r2SCAN+rVV10 run on C2/m Nb2Se(001) on Im-3m W(110) finished: work of separation (WoS) = 2.66 J m⁻², minimum interfacial distance = 2.56 Å, Φ(film) − Φ(substrate) = -1.37 eV
r2SCAN+rVV10 run on Ni3Se2(10-11)/body-centered cubic W(110), fit 2 finished: work of separation (WoS) = 2.87 J m⁻², minimum interfacial distance = 2.45 Å, Φ(film) − Φ(substrate) = -0.341 eV
r2SCAN+rVV10 run on Ta4AlC3(0001)/Zr5Al3C(0001) finished: work of separation (WoS) = 4.29 J m⁻², minimum interfacial distance = 2.76 Å, Φ(film) − Φ(substrate) = 0.700 eV
r2SCAN+rVV10 run on GeSe(100)/Lu2SiO5(11-1) finished: work of separation (WoS) = 0.714 J m⁻², minimum interfacial distance = 1.99 Å, interface dipole (ID) = 1.39 eV